BaYNiO4 in Pnma by PBE+U -> magnetic moment per atom 0.14 Bohr magnetons per atom